Calculated properties

With B3LYP-D4/C-PCM, we obtain for the Si-Si bond scission of the silicon model cluster SiH₃-SiH₃ by F⁻ in water (4 additional explicit water molecules, 1 M etchant, associative mechanism) (remark: this method missed its lab check; rough, as its top isn't a saddle) a rise in G at 25 °C evaluated between the same two points as the ωB97M-V barrier of 108.0 kJ/mol.